Calculated properties

r²SCAN+U run on V3RbF9 (P6/mmm) finished: V atomic magnetic moment μ(V) = 1.79 μB